Simulation summary

DFT (r2SCAN) gives a free-standing 1.65 nm diameter [010] nanowire of NiSi in Pnma (60 atoms per repeat, as Ni30Si30) (remark: partly reconstructed from the ideal cut) a density of states at the Fermi level of 0.376 states/(eV atom).